We ran rVV10 on In2PdRh (#123) (P4/mmm site ordering, fraction of unlike pairs = 67%) and found that its E_form is -0.39 eV atom⁻¹.
When GaBa3O (#221) is calculated with MACE-MPA-0 (machine-learned potential), the E_form is -1.17 eV atom⁻¹.
We ran MACE-MPA-0 (machine-learned potential) on Al3Ga2PAs4 (#44) and found that its E_form is -0.45 eV atom⁻¹.
We ran mBEEF on Nb4CuTe8 (F-43m) (remark: doubtful: it includes the strain energy of another functional's geometry) and found that its E_form is -0.38 eV atom⁻¹.
When Au4Pd (#71) is calculated with DFT-PBEsol, the E_form is -0.06 eV atom⁻¹.
When Ru3Ta (#25) is calculated with MACE-MPA-0 (machine-learned potential), the E_form is -0.13 eV atom⁻¹.
We ran optB88-vdW on BiAuO2 (#194) and found that its E_form is -0.82 eV atom⁻¹.
We ran DFT-PBEsol on Au2Ni (#65) (Cmmm-type ordering) (remark: doubtful: it relaxed to a cell whose proportions differ from the given one's by over 8%) and found that its E_form is 0.08 eV atom⁻¹.
We ran r2SCAN+D3(BJ) on C2H4N4 (#14) and found that its E_form is -0.07 eV atom⁻¹.
We ran SevenNet-0 (machine-learned potential) on GaW2Ta (#40) and found that its E_form is -0.14 eV atom⁻¹.
We ran DFT (LDA) on C2H10N2OS3W (#14) (remark: doubtful: it includes the strain energy of another functional's geometry) and found that its E_form is -0.58 eV atom⁻¹.
When W2MoTa3C3 (#156) is calculated with DFT-r2SCAN, the E_form is -0.41 eV atom⁻¹.
When Zn3Cd3S2Se4 (#156) is calculated with PET-MAD-S 1.6 (machine-learned potential), the E_form is -0.83 eV atom⁻¹.
We ran mBEEF on Bi2Sb2Te3 (#166) (remark: doubtful: it includes the strain energy of another functional's geometry) and found that its E_form is -0.07 eV atom⁻¹.
We ran DFT-r2SCAN on IrTaSi (#62) and found that its E_form is -0.88 eV atom⁻¹.
We ran DFT-PBEsol on RuV2 (#164) and found that its E_form is -0.31 eV atom⁻¹.
When Co6Al5Si (Cmmm) is calculated with DFT-r2SCAN (remark: doubtful), the E_form is -0.54 eV atom⁻¹.
When HgMg2S2Te (#8) is calculated with PET-MAD-S 1.6 (machine-learned potential), the E_form is -1.02 eV atom⁻¹.
We ran rVV10 on Cu3Au4Pt (#47) (remark: doubtful: it includes the strain energy of another functional's geometry) and found that its E_form is 0.01 eV atom⁻¹.
When TiCdO3 (#140) is calculated with DFT-PBEsol, the E_form is -2.29 eV atom⁻¹. Measurements on TiCdO3 (α) find a formation enthalpy of -294.42 kcal/mol (298 K).
We ran DFT-HSE06 on V2Mg3S8 (#166) and found that its E_form is -0.84 eV atom⁻¹.
We ran DFT-r2SCAN on TlGaF6 (#148) and found that its E_form is -2.44 eV atom⁻¹.
We ran N12 on Li4BaSb2 (#166) and found that its E_form is -0.61 eV atom⁻¹.
When HfSTe (#11) is calculated with rMS-RPBEl (remark: doubtful: it includes the strain energy of another functional's geometry), the E_form is -1.17 eV atom⁻¹.
We ran optB88-vdW on C6H9BrN2Se2 (#15) (remark: doubtful: it includes the strain energy of another functional's geometry) and found that its E_form is -0.01 eV atom⁻¹.
We ran BLYP on Zr2HfSi2 (#156) (remark: doubtful: it includes the strain energy of another functional's geometry) and found that its E_form is -0.19 eV atom⁻¹.
We ran DFT-PBEsol on NiCoCeSb2 (#129) and found that its E_form is -0.61 eV atom⁻¹.
When MnHfC (#189) is calculated with revTPSS (remark: doubtful: it includes the strain energy of another functional's geometry), the E_form is -0.51 eV atom⁻¹.
We ran DFT-r2SCAN on MgNiCe (#189) and found that its E_form is -0.16 eV atom⁻¹.
We ran PBEsol+D3(BJ) on Be2Si2PAs3 (C2) (remark: doubtful: it includes the strain energy of another functional's geometry) and found that its E_form is -0.21 eV atom⁻¹.
We ran PET-MAD-S 1.6+D3(BJ) (machine-learned potential) on BaLaBS4 (C2/m) and found that its E_form is -1.95 eV atom⁻¹.
We ran DFT-PBEsol on MgSnCd2O4 (#44) and found that its E_form is -1.29 eV atom⁻¹.